Computed values

DD-PBE0 on HSE06 geometries predicts that N on C's site next to P on C's site in 4H-SiC (P63mc) (4H polytype, charge +1, spin 1/2, on the hexagonal site of C and the hexagonal site of C, about C1 symmetry) (remark: sensitive to the k-mesh) has a N↑ − N↓ summed over all C atoms of 0.26 electrons, a N↑ − N↓ summed over all N atoms of 0.05 electrons, a N↑ − N↓ summed over all P atoms of 0.02 electrons and a N↑ − N↓ summed over all Si atoms of 0.68 electrons.

PBEsol on HSE06 geometries predicts that the Pt-C pair (Pt_Si–C_Si) in Si-I (charge state -1, total spin 1/2, point group approx. Cs) has a N↑ − N↓ summed over all C atoms of 0.02 electrons, a N↑ − N↓ summed over all Pt atoms of 0.14 electrons and a N↑ − N↓ summed over all Si atoms of 0.84 electrons.

DD-PBE0 on HSE06 geometries predicts that interstitial N in C (Fd-3m) (charge 0, spin 1/2, about C2v symmetry) has a N↑ − N↓ summed over all C atoms of 0.99 electrons and a N↑ − N↓ summed over all N atoms of 0.01 electrons.

r2SCAN on HSE06 geometries predicts that C on O's site in α-quartz SiO2 (P3221) (charge -1, spin 1/2, about C1 symmetry) has a N↑ − N↓ summed over all C atoms of 0.80 electrons, a N↑ − N↓ summed over all O atoms of 0.12 electrons and a N↑ − N↓ summed over all Si atoms of 0.08 electrons.